Within PET-OMat-S (machine-learned potential), Zr2Zn3 (space group Fdd2) is found to have a formation energy per atom of -0.25 eV/atom.

Within SOGGA11, triclinic Lu1 O12 Sb5 Te1 (space group P1) (remark: doubtful: it includes the strain energy of another functional's geometry) is found to have a formation energy per atom of -1.07 eV/atom.

TiV3Ru8Ni4 (space group I4/mmm) was studied in PET-OMat-S (machine-learned potential), where its formation energy per atom equals -0.20 eV/atom.

MgGa2Te4 (space group R-3m) was studied in r2SCAN+rVV10 (remark: doubtful: it includes the strain energy of another functional's geometry), where its formation energy per atom equals -0.54 eV/atom.

Au6CuIn2 (space group P42/mnm) was studied in r2SCAN, where its formation energy per atom equals -0.12 eV/atom.

tetragonal Ge3 Si1 Sn2 (space group I-4m2) was studied in r2SCAN, where its formation energy per atom equals 0.07 eV/atom.

AgTeI (space group C2/m) was studied in HSE06 (remark: doubtful: it includes the strain energy of another functional's geometry), where its formation energy per atom equals -0.27 eV/atom.

monoclinic Al2 As4 Ga3 Sb1 (space group Cm) was studied in PET-OMAD-S (machine-learned potential), where its formation energy per atom equals -0.30 eV/atom.